First-principles data

## W2AsTe4 (P-3m1), (0001) surface
r2SCAN+rVV10 results
surface energy σ: 0.18 J m-2

## Sb₂As₂Te₅S (No. 160)
rev-vdW-DF2 results
volume: 29.1 Å³ per atom

## MgCN₂ (No. 166)
r2SCAN+rVV10 results
rigidity modulus: 27.5 GPa
Young's modulus of elasticity: 76 GPa

## SnSiTe₂ (No. 8)
DFT-r2SCAN results
rigidity modulus: 24 GPa
Young's modulus of elasticity: 58 GPa

## HfPtZn₂ (No. 225), (111) surface plane
DFT-r2SCAN results
remark: perhaps lowered by a distortion
surface energy σ: 1.37 J m-2

## Mn₃Al₆C₂ (No. 139)
DFT-r2SCAN results
remark: the magnetic order is undecided
maximum local moment m_max: 3.10 Bohr magnetons
magnetic polarization J: 0.00 T
abs((N_↑ − N_↓)/(N_↑ + N_↓)) at EF: 0.00 %
energy of the lowest non-ferromagnetic order relative to the ferromagnetic state: -46 meV per magnetic atom

## NdCrB₄ (No. 65)
DFT-r2SCAN results
remark: 4f moments left out
maximum local moment m_max: 1.85 Bohr magnetons
magnetic polarization J: 0.00 T
abs((N_↑ − N_↓)/(N_↑ + N_↓)) at EF: 0.00 %
energy of the lowest non-ferromagnetic order relative to the ferromagnetic state: -269 meV per magnetic atom

## CsBa5Ru2H12OF (P4/m)
DFT-r2SCAN results
net spin moment: 0.00 μB/atom

## MgCo₂O₄ (No. 227)
DFT-r2SCAN results
direction-averaged CLTE at 300 K (full QHA with r2SCAN): 4.6 ×10⁻⁶ K⁻¹
absolute ratio of negative- to positive-Grüneisen mode contributions to thermal expansion at 300 K, calculated with r²SCAN: 5 %
lattice heat conductivity over linear thermal expansivity (λ_lat/α) at 300 K with the r2SCAN functional: 14.24 MW/m

## Al3CrS6 (R3)
DFT-r2SCAN results
formation energy per atom: -1.17 eV per atom

## SnO2 (Pnma)
DFT-r2SCAN results
calculated band gap Eg: 2.21 eV
experiment: SnO2 (P42/mnm): band gap 3.6 eV (n-type)

## ScGa2Al (P4/mmm)
DFT-r2SCAN results
rigidity modulus: 58 GPa
Young's modulus of elasticity: 142 GPa